First-principles data

With PBE+D3(BJ), we obtain for a neutral Ga-on-Se antisite (site 2 of 3) in Ga4TeSe3 [P3m1] (32-atom cell) (remark: doubtful: the moment doesn't fit the electron count, so bands are partly filled on this k-mesh) a net spin moment of the cell of 0.667 μB and a largest spin moment on one atom of 0.091 μB.
Calculations on the (101̄0) TiCoSi surface [P6̄2m] (20.6 Å film) with MACE-MPA-0 (machine-learned potential) yield a surface energy of 2.71 J/m².
With PET-OMAD-S (machine-learned potential), we obtain for the (010) ordered GeS₀.₅Te₀.₅ surface [Cm] (4.0 Å film) a surface energy of 0.25 J/m².
With vdW-DF-cx, we obtain for the (101̄0) wurtzite AlN surface (13.5 Å film) (remark: doubtful: it includes the strain energy of another functional's geometry) a surface energy of 2.74 J/m².
With DFT-PBEsol, we obtain for As substituting for Te in a sheet of Sc2Se2Te (1 in 7) a substitution energy of 0.85 eV.
With DFT-PBE, we obtain for the (110) LaNO₄ surface [I4₁/amd] (5.0 Å film) a mean distance to the nearest neighbour of 1.564 Å, a distance between the film's outermost nuclei of 4.182 Å and a shortest distance between two atoms of 1.303 Å.
Calculations on BiSb₃STe₅ [Cm] with r2SCAN0+D4 yield a calculated band gap of 1.09 eV.
With HSE06@PBE, we obtain for a slab model of the (110) surface of InSb (about 9 Å thick, with As for the outermost Sb) an electron affinity of 4.06 eV.